With HSE06 hybrid DFT, we obtain for a substitutional Sb impurity at the Bi site (SbBi) in RbLi2BiCl6 [R-3] (1 out of 4) a lattice constant a of 6.654 Å, a lattice constant c of 23.74 Å, a mean distance from the doped site to its 6 nearest neighbours of 2.660 Å and a change in volume per atom of -0.527 %.

With GGA-PBEsol, we obtain for the (001) surface of Mn2Ni4Zn3 [C2/m] (14.7 Å film) a density of states within about 0.2 eV of the Fermi level of 0.607 states/eV per atom, a spin polarisation near the Fermi level of -9.33 % and a largest spin moment on one atom of 3.106 μB.

With HISS, we obtain for CrF5 [C2/c] a computed gap between filled and empty levels of 3.362 eV and a largest spin moment on one atom of 0.880 μB.

With HSE06 hybrid DFT, we obtain for a neutral Se monovacancy (VSe) (next to 1 Sn and 2 Ti) in TiSn2PtSe8 [P2/m] (24 atoms per supercell, pure elements as reference) (remark: doubtful: it includes the strain energy of another functional's geometry) a formation energy of 1.35 eV.

With PET-MAD-S 1.6 (machine-learned potential), we obtain for FrAlGe [P4/nmm] (remark: doubtful: it relaxed to a cell whose proportions differ from the given one's by over 8%; without LO-TO splitting) a highest zone-center phonon frequency of 312 cm-1.

With HISS, we obtain for the (110) facet of NiBiO4 [I4_1md] (7.1 Å thick film) a computed band gap of 2.05 eV.

With HSE06 hybrid DFT, we obtain for CoO8Cl2 [R-3] (remark: doubtful: differences from other cells or methods may come from unequal k-meshes, smearings or other settings) a hole mass (harmonic mean over directions) of 5.070 m_e.

Calculations on the (110) facet of Heusler Co2MnGa [Fm-3m] (8.0 Å thick film) with GGA-PBEsol yield a work function of 4.77 eV.

With r2SCAN meta-GGA, we obtain for Co3NiCu6 [C2] a volume of 11.2 Å³/atom.

With r2SCAN meta-GGA, we obtain for Sr2MgAg [Fm-3m] a lattice constant a of 8.091 Å.

Calculations on ZnCdSn2As3Sb [P1] with HSE06 hybrid DFT (remark: doubtful: it includes the strain energy of another functional's geometry) yield an energy of mixing from Cd2Sn2As3Sb and Zn2Sn2As3Sb in the C2 structure of 5.566 meV/atom.

Calculations on a neutral Ba monovacancy (v_Ba) (10-fold site) in Ba3VO5 [I4/mcm] (36 atoms per supercell, pure elements as reference) with optPBE-vdW (remark: doubtful: it includes the strain energy of another functional's geometry) yield a formation energy of 2.42 eV.